Calculated properties

crystal	symmetry	system	functional	remark	result	expt.
zinc-blende ZnS	F-43m	-1.6% uniaxial strain along [111]	DFT (PBEsol)	-	E(ε) − E(0) 2.054 meV/atom; uniaxial stress (tension positive) -1.933 GPa	-
cubic perovskite Br₃CaCs	Pm3̄m	-	HSE06@PBE	-	calculated smallest valence-to-conduction band gap at the same k-point 5.809 eV	-
rock-salt HfC	Fm-3m	-	RPBE	-	DOS within ~0.4 eV of E_F 0.148 states/eV per atom; isotropically averaged Drude plasma energy 3.563 eV; direction-averaged resistivity scaling figure of merit (ρ_0λ) 27.27 10⁻¹⁶ Ω m²	-
rutile O₂Sn	-	-	DFT-LDA	-	calculated smallest valence-to-conduction band gap at the same k-point 0.822 eV	band gap 3.6 eV (bulk)
hcp Y	P63/mmc	-	r2SCAN meta-GGA	-	resistivity ρ at 300 K 60 uOhm cm	resistivity 55 μΩ cm
fluorite CeO₂	-	external pressure of 2.5 GPa	DFT (PBEsol)	-	unit cell dimension a 5.375 Å; calculated density 7.361 g/cm³; mean nearest-neighbor separation 2.328 Å; shortest bond length from O to its first coordination sphere 2.328 Å; longest O bond length in the first coordination shell 2.328 Å; volumetric change -1.245 %	CeO2 (cubic, Fm-3m) at ambient pressure: density 7.3 g/cm³; CeO2 (fluorite, Fm-3m) at ambient pressure: a = 5.411 Å (powder, after six TPR/OSC redox cycles, XRD)
Co₂Si₂Zr	I4/mmm	-	PET-OMAD-S (machine-learned potential)	-	compression modulus 182 GPa	-
Mo₂Ta	P3̄m1	-	EAM (force field)	without LO-TO splitting	highest optical phonon frequency at Γ 234 cm⁻¹	-